Co3Fe3Pd2 (P4mm) was studied in EAM (force field), where its softest optical mode frequency at q = 0 (negative if unstable) equals 85.77 cm-1.
Within MACE-MPA-0 (machine-learned potential), InP3Ti4 (P6_3/mmc) is found to have a softest optical mode frequency at q = 0 (negative if unstable) of 52.60 cm-1.
Within HSE06 hybrid DFT, Al6P4SbAs (C222) is found to have an atomic volume of 22 Å^3/atom.
AlLiSe4Zn2 (I-4) was studied in PET-MAD-S 1.6 (machine-learned potential), where its formation energy equals -1.1 eV per atom.
KLi4Rb3Te4 (Amm2) was studied in PBEsol+D4, where its configurational energy (I4mm ordering taken as zero) equals 0.004 meV/atom.
Within optB86b-vdW+U+SOC, C10H2CuF12O4 (P-1) (external pressure of 3 GPa) is found to have a net spin moment of 0.0 Bohr magnetons per atom.
Br6Rb2U (Fm-3m) (under biaxial strain of +1.5% in the (001) plane) was studied in DFT (PBEsol), where its D_calc equals 4.558 g/cm^3, its mean NN distance equals 2.987 angstrom, its smallest first-neighbour distance of rubidium equals 3.834 angstrom, its longest Rb bond length in the first coordination shell equals 3.894 angstrom and its strain perpendicular to the (001) plane equals -1.583 %.
B4Mo3V (P-1) was studied in DFT (PBEsol), where its longitudinal wave velocity of the polycrystalline aggregate equals 8.357 km/s, its polycrystalline transverse sound velocity equals 4.757 km/s and its Debye temperature (elastic) equals 733.3 K.
Within HSE06 hybrid DFT, Cu2HgSSnTe3 (Cm) (uniaxial strain ε = +3% along [010]) (remark: doubtful) is found to have a calculated electronic band gap of 0.4 eV.
HfS3Te3Zr2 (Cm) (external pressure of 3 GPa) was studied in rev-vdW-DF2, where its electronic density of states near the Fermi level (within about 0.2 eV) equals 0.204 states/eV per atom.
NiSi4Ti (F222) was studied in DFT (PBEsol), where its formation energy equals -0.3 eV per atom.
Lu6In2O (Fm-3m) was studied in DFT (PBEsol), where its atomic volume equals 22 Å^3/atom.